DFT results

[r2SCAN meta-GGA] Cu4PdSr2Sb3 [P-4m2, tetragonal], antimony-121 Mössbauer spectra: ⟨δ⟩ relative to InSb = 1.52 mm/s